{"formula": "amorphous SiO2 with 4.1×10¹⁴ OH/cm²", "case": "reaction O-H* + SiMe3(NHSiMe3) → O-SiMe3* + SiMe3(NH2) (SiMe3(NHSiMe3) = hexamethyldisilazane), supercell area of 1.45 nm²", "xc": "HSE06-D3(BJ)//r2SCAN+rVV10", "remark": "r2SCAN+rVV10 missed its lab check on barriers; one patch of a glass that a learned potential made; the reference surface relaxed to a lower form; the slab has a lower form", "activation barrier relative to the adsorbed state [eV]": 0.60, "E_TS − E(separated reactants) [eV]": -0.66, "maximum activation energy from any minimum along the reaction path [eV]": 0.65}
{"formula": "disordered RuO2 layer on Ru(0001), with 3.8 OH per nm² (a model of ruthenium's native oxide)", "case": "reaction O-H* + Ru(tmm)(CO)3 → O-Ru(CO)3(tmm·H)* (Ru(tmm)(CO)3 = tricarbonyl(trimethylenemethane)ruthenium), 1.57 nm² cell", "xc": "optB88-vdW//r2SCAN+rVV10", "remark": "r2SCAN+rVV10 missed its lab check on barriers; a lower path may exist; includes a change of the surface's moments; its electronic state is in doubt; one patch of a glass that a learned potential made; the adsorbed molecule has a nearly broken bond", "activation barrier relative to the adsorbed state [eV]": 0.60}
{"formula": "Mo(110) + 0.9 F nm⁻² (terrace)", "case": "etch step *MoOF + *F → MoOF2(g) (the Mo is an adatom, and takes F from the terrace), cell area 1.12 nm²", "xc": "r2SCAN+rVV10", "remark": "not checked against measurements", "activation energy [eV]": 0.89, "reverse activation barrier relative to the adsorbed products [eV]": 0.36}
{"formula": "Cl-terminated Si(001)-(2×1)", "case": "reaction H2(g) + Cl* → H* + HCl(g) (exchange with a surface group; the two bonds swap partners) at a surface Si atom, surface supercell of 2.36 nm²", "xc": "ωB97M-V//r2SCAN+rVV10 with a CCSD(T) cluster correction", "remark": "not checked against measurements", "E_a from the adsorbed state [eV]": 2.16, "saddle-point energy relative to the separated reactants [eV]": 2.12, "E_a,rev (from adsorbed products) [eV]": 1.55}
{"formula": "H-terminated Si(001)-(2×1)", "case": "reaction SiHCl(g) + H* → SiH2Cl* (insertion in a surface bond) at a surface Ge atom next to Ge, surface supercell of 2.36 nm²", "xc": "RPBE//r2SCAN+rVV10", "remark": "not checked against measurements; a lower path may exist", "E_a from the adsorbed state [eV]": 0.13, "saddle-point energy relative to the separated reactants [eV]": -0.14, "reverse barrier height E_b,rev [eV]": 1.79}
{"formula": "amorphous Al2O3 with 7.2 OH per nm²", "case": "reaction O-H* + Mo(NtBu)2(NMe2)2 → O-Mo(NtBu)2(NMe2)* + HNMe2 (Mo(NtBu)2(NMe2)2 = bis(tert-butylimido)bis(dimethylamido)molybdenum) at a full inhibitor layer of aniline (bound by aniline + OH* → C6H6N* + H2O; 4.5 per nm²), 1.11 nm² cell", "xc": "rev-vdW-DF2//r2SCAN+rVV10", "remark": "not checked against measurements; a surface atom is drawn up, over an unknown barrier; crowded by its periodic images; from a constrained structure, not a true saddle; one patch of a glass that a learned potential made; the slab has a lower form", "activation barrier relative to the adsorbed state [eV]": 10.88}
{"formula": "β-Si3N4(0001) with 6.0 surface NH2 and 6.0 surface NH species per square nanometre", "case": "reaction N-H* + SiCl4 → N-SiCl3* + HCl (first ligand exchange), surface supercell of 1.50 nm²", "xc": "RPBE//r2SCAN+rVV10", "remark": "r2SCAN+rVV10 missed its lab check on barriers; a lower path may exist", "E_a from the adsorbed state [eV]": 0.27, "saddle-point energy relative to the separated reactants [eV]": 1.14, "ΔE‡_rev (referenced to an intermediate) [eV]": 0.12, "overall kinetic barrier for reaction and desorption (largest cumulative climb between any state and a later one) [eV]": 1.15}